DFT results

HIrSSe (space group R3m, no. 160) was studied in MS-PBEl, where its volume equals 19.4 Å³ per atom.

Within HSE, L21 MnCo2Al (remark: doubtful) is found to have a volume of 13.4 Å³ per atom.

Within PET-OMat-S (machine-learned potential), IrRh (space group I4_1/amd, no. 141) is found to have a volume of 14.2 Å³ per atom.

Within r2SCAN+D3(BJ), YCuTe2 (space group P2/m, no. 10) is found to have a volume of 27.4 Å³ per atom.

CsZnP (space group P-6m2, no. 187) was studied in GGA-PBEsol, where its volume equals 27.3 Å³ per atom.

Within HSE06+D3(BJ), GeBiTe2Se (space group C2) (-0.5% biaxial strain in the (001) plane) is found to have a volume of 29.7 Å³ per atom.

TiTaMg2 (space group P4/mmm, no. 123) was studied in r²SCAN, where its volume equals 19.1 Å³ per atom.

ordered Zn0.5Cd0.5SbP (space group P1, no. 1) was studied in GGA-PBEsol, where its volume equals 23.9 Å³ per atom.